First-principles data

Formula & System & Method & Remark & Zn 2p3/2 BE (vs. E_vac of the adsorbate-free surface, one-point calibration to experiment) [eV] \\
\hline
amorphous InGaZnO4 with 6.9 OH groups/nm² & Zn atom (bonded to 2 C, and to O of the surface) of intact adsorbed ZnMe2, adsorption density 0.86 nm⁻² & HSE06 ΔSCF on r2SCAN+rVV10 geometries & its lab check passed, but had no case like this; one small patch, and a learned potential made the glass; the surface is metastable, as it has a lower form; its calibration, in a metal, may not carry over & 1026.55 \\